Compound, Case, Functional, Remark, Result
Au at the Σ5 (001) twist grain boundary in fcc Cu, one solute atom per 0.64 nm², DFT (PBEsol), only its sign in r2SCAN was checked against measurements, "Rice-Wang embrittlement energy per solute atom, signed negative for embrittlers and positive for cohesion enhancers, solute at its lowest-energy site on either fracture surface -0.05 eV"
Mg at the coincidence interface of Mo(110) with N-terminated TiN(111), "one solute atom per 0.98 nm², matched at 14:13 surface cells, rotated by 0.8°, TiN strained by 0.2% and -2.7%", DFT (r2SCAN), "this method missed its lab check; an idealized interface, with no sites tried inside the TiN; the fracture surfaces are metastable", "ΔW_sep per solute atom (Rice-Wang), solute on the TiN fracture surface, negative for embrittlement -2.62 eV; shift in the work of separation per unit interface area due to segregation, for cleavage leaving the solute on TiN -0.43 J/m2"
Mo substituting for Co at the coincidence interface of Si-terminated CoSi2(111) with Ta-terminated WC-type TaN(0001), "one solute atom per 0.86 nm², matched at 7:12 surface cells, rotated by 10.9°, TaN strained by -2.2% and -2.2%", RPBE, "the same calculation in r2SCAN missed its lab check; an idealized interface, with no sites tried inside the TaN; the conductor would break within itself first", "ΔW_sep per solute atom (Rice-Wang), solute on the TaN fracture surface, negative for embrittlement 2.07 eV"
Mg replacing Al at the coincident-site interface formed by Al-terminated θ-CuAl2(001) and TiN(001), "one solute atom per 0.72 nm², matched at 1:4 surface cells, rotated by 0°, TiN strained by 0.3% and 0.3%", DFT (r2SCAN), "this method missed its lab check; an idealized interface, with no sites tried inside the TiN", "ΔW_sep per solute atom (Rice-Wang), solute on the TiN fracture surface, negative for embrittlement 1.82 eV; shift in the work of separation per unit interface area due to segregation, for cleavage leaving the solute on TiN 0.40 J/m2"
Mn_Ti at the (131) twin boundary in C54 TiSi2, "one solute atom per 0.73 nm², with a the shortest axis and c the longest", DFT (PBEsol), not checked against measurements, "Rice-Wang embrittlement energy per solute atom, signed negative for embrittlers and positive for cohesion enhancers, solute at its lowest-energy site on either fracture surface -0.10 eV"
Br at the Σ3 (112)[1-10] symmetric tilt grain boundary in bcc Mo, one solute atom per 0.73 nm², DFT (PBEsol), only its sign in r2SCAN was checked against measurements, "change in ideal work of separation per segregant atom, Rice-Wang thermodynamic model, segregant remaining at its as-fractured site (negative if embrittling) -4.42 eV"
"W-site Ru at the commensurate WSi2(110)/TaN(0001) heterointerface, with tetragonal WSi2 and Ta-terminated TaN of WC type", "one solute atom per 0.71 nm², matched at 4:9 surface cells, rotated by 0.2°, TaN strained by 3.1% and 2.3%", RPBE, "the same calculation in r2SCAN missed its lab check; an idealized interface, with no sites tried inside the TaN; the conductor would break within itself first", "ΔW_sep per solute atom (Rice-Wang), solute on the TaN fracture surface, negative for embrittlement 1.48 eV"
Co substituting for Ti at the coincidence interface of C54 TiSi2(001) with Si-terminated 3C-SiC(111), "one solute atom per 0.59 nm², matched at 3:7 surface cells, rotated by 10.7°, SiC strained by 1.6% and 1%, with a the shortest axis and c the longest", RPBE, "the same calculation in r2SCAN missed its lab check; an idealized interface, with no sites tried inside the SiC", "ΔW_sep per solute atom (Rice-Wang), solute on the TiSi2 fracture surface, negative for embrittlement -0.15 eV"
H segregated to the coincidence interface between Ru(0001) and O-terminated alpha-quartz SiO2(0001), "one solute atom per 0.82 nm², matched at 13:4 surface cells, rotated by 13.9°, SiO2 strained by -0.9% and -0.9%", DFT (PBEsol), "the same calculation in r2SCAN missed its lab check; an idealized interface, with no sites tried inside the SiO2; includes a shift of the silica, which depends on the coverage; the fracture surfaces are metastable; the bare oxygen-rich face may have a lower form", "change in Griffith work of interfacial separation per solute atom (Rice-Wang, negative if embrittling), solute on the ruthenium fracture surface 0.31 eV"
gallium impurity at the CSL Σ7 (21-30)[0001] symmetric tilt boundary in close-packed hexagonal ruthenium, one solute atom per 0.61 nm², DFT (r2SCAN), only its sign was checked against measurements; the host has moments that may be an artifact, "change in ideal work of separation per segregant atom, Rice-Wang thermodynamic model, segregant remaining at its as-fractured site (negative if embrittling) -0.88 eV; change in the Griffith work of interfacial separation due to the solute (solute left at the site where cleavage finds it) -0.23 J/m2"
Pd at the Ir(111)/TiN(111) coincidence interface with Ti-terminated TiN, "one solute atom per 1.02 nm², matched at 16:13 surface cells, rotated by 13.9°, TiN strained by 0.8% and 0.8%", RPBE, "the same calculation in r2SCAN missed its lab check; an idealized interface, with no sites tried inside the TiN; the conductor would break within itself first", "ΔW_sep per solute atom (Rice-Wang), solute on the TiN fracture surface, negative for embrittlement -1.09 eV"
B at the coincidence interface of Cu(111) with N-terminated WC-type TaN(0001), "one solute atom per 0.66 nm², matched at 4:3 surface cells, rotated by 30°, TaN strained by -0.6% and -0.6%", RPBE, "the same calculation in r2SCAN missed its lab check; an idealized interface, with no sites tried inside the TaN; the fracture surfaces are metastable", "ΔW_sep per solute atom (Rice-Wang), solute on the TaN fracture surface, negative for embrittlement -0.97 eV"
S replacing Si at the N-terminated TiN(111)/C54 TiSi2(001) coincidence interface, "one solute atom per 1.38 nm², matched at 7:19 surface cells, rotated by 4.2°, TiN strained by -3.1% and -3.6%, with a the shortest axis and c the longest", RPBE, "the same calculation in r2SCAN missed its lab check; an idealized interface, with no sites tried inside the TiN; may depend strongly on the coverage; the host has moments that may be an artifact; the conductor would break within itself first; the fracture surfaces are metastable", "ΔW_sep per solute atom (Rice-Wang), solute on the TiSi2 fracture surface, negative for embrittlement -2.17 eV"
Li at the Cu(111)/TiN(111) coincidence interface with N-terminated TiN, "one solute atom per 0.66 nm², matched at 4:3 surface cells, rotated by 30°, TiN strained by -2.4% and -2.4%", DFT (PBEsol), "the same calculation in r2SCAN missed its lab check; an idealized interface, with no sites tried inside the TiN", "change in Griffith work of interfacial separation per solute atom (Rice-Wang, negative if embrittling), solute on the copper fracture surface 0.25 eV"
Ti substituting for Hf at the (011) twin boundary in monoclinic HfO2, "charge 0, one solute atom per 1.13 nm²", hybrid DFT (HSE06), not checked against measurements; the cut leaves faces that lie above the crystal's plain ones, "Rice-Wang embrittlement energy per solute atom, signed negative for embrittlers and positive for cohesion enhancers, solute at its lowest-energy site on either fracture surface -0.44 eV"
interfacial fluorine interstitial in coincidence-matched CoSi2(111)/Ru(0001) with the CoSi2 slab terminated by Si, "one solute atom per 0.86 nm², matched at 7:13 surface cells, rotated by 5.2°, Ru strained by 2% and 2%", DFT (r2SCAN), "this method missed its lab check; an idealized interface, with no sites tried inside the Ru; the conductor would break within itself first", "ΔW_sep per solute atom (Rice-Wang), solute on the CoSi2 fracture surface, negative for embrittlement -2.74 eV; shift in the work of separation per unit interface area due to segregation, for cleavage leaving the solute on CoSi2 -0.51 J/m2"
Sn at the Σ7 symmetric tilt GB with (321) boundary plane and [-111] rotation axis in fcc Ir, one solute atom per 0.83 nm², DFT (PBEsol), only its sign in r2SCAN was checked against measurements, "Rice-Wang embrittlement energy per solute atom, signed negative for embrittlers and positive for cohesion enhancers, solute at its lowest-energy site on either fracture surface -2.54 eV"
Si-site S substitution at the coincidence interface joining tetragonal MoSi2(110) to TiN(001), "one solute atom per 1.06 nm², matched at 6:12 surface cells, rotated by 1.7°, TiN strained by 2.7% and -3.8%", DFT (PBEsol), "the same calculation in r2SCAN missed its lab check; an idealized interface, with no sites tried inside the TiN", "ΔW_sep per solute atom (Rice-Wang), solute on the MoSi2 fracture surface, negative for embrittlement -0.62 eV"
Ag at the metal/ceramic-type coincidence boundary joining Ir(111) to the Si-terminated (111) face of 3C-SiC, "one solute atom per 0.77 nm², matched at 4:3 surface cells, rotated by 30°, SiC strained by 1.9% and 1.9%", RPBE, "the same calculation in r2SCAN missed its lab check; an idealized interface, with no sites tried inside the SiC; the conductor would break within itself first; includes a transfer of charge that parted faces wouldn't have", "ΔW_sep per solute atom (Rice-Wang), solute on the SiC fracture surface, negative for embrittlement -1.02 eV"
Mn at the Rh(111)/TiN(111) coincidence interface with N-terminated TiN, "one solute atom per 1.00 nm², matched at 16:13 surface cells, rotated by 13.9°, TiN strained by -0.4% and -0.4%", RPBE, "the same calculation in r2SCAN missed its lab check; an idealized interface, with no sites tried inside the TiN", "ΔW_sep per solute atom (Rice-Wang), solute on the TiN fracture surface, negative for embrittlement 0.20 eV"
C at the coincidence boundary between Cu (111) and W (110), "one solute atom per 1.11 nm², matched at 10:8 surface cells, rotated by 5.3°, W strained by -0.3% and -2.3%", RPBE, "the same calculation in r2SCAN missed its lab check; an idealized interface, with no sites tried inside the W; the conductor would break within itself first", "change in Griffith work of interfacial separation per solute atom (Rice-Wang, negative if embrittling), solute on the tungsten fracture surface -0.87 eV"
Cu replacing Ni at the coincidence interface joining the Si-terminated (111) face of NiSi2 to the N-terminated (111) face of TiN, "one solute atom per 0.88 nm², matched at 7:12 surface cells, rotated by 10.9°, TiN strained by -2.8% and -2.8%", DFT (r2SCAN), "this method missed its lab check; an idealized interface, with no sites tried inside the TiN; the conductor would break within itself first; the fracture surfaces are metastable", "ΔW_sep per solute atom (Rice-Wang), solute on the NiSi2 fracture surface, negative for embrittlement -0.55 eV; shift in the work of separation per unit interface area due to segregation, for cleavage leaving the solute on NiSi2 -0.10 J/m2"
"Co replacing Al at the θ-CuAl2(001)/WC-type TaN(0001) coincidence interface (Al-terminated CuAl2, Ta-terminated TaN)", "one solute atom per 1.08 nm², matched at 3:15 surface cells, rotated by 15°, TaN strained by 0.1% and -3.7%", DFT (r2SCAN), "this method missed its lab check; an idealized interface, with no sites tried inside the TaN; a lower, rearranged form isn't counted; the host has moments that may be an artifact; the conductor would break within itself first; the fracture surfaces are metastable", "ΔW_sep per solute atom (Rice-Wang), solute on the CuAl2 fracture surface, negative for embrittlement -1.18 eV; shift in the work of separation per unit interface area due to segregation, for cleavage leaving the solute on CuAl2 -0.18 J/m2"
Ir at the coincidence boundary between Cu (111) and Ru (0001), "one solute atom per 0.72 nm², matched at 13:12 surface cells, rotated by 16.1°, Ru strained by -2.7% and -2.7%", RPBE, "the same calculation in r2SCAN missed its lab check; an idealized interface, with no sites tried inside the Ru; the conductor would break within itself first", "change in Griffith work of interfacial separation per solute atom (Rice-Wang, negative if embrittling), solute on the ruthenium fracture surface 1.13 eV"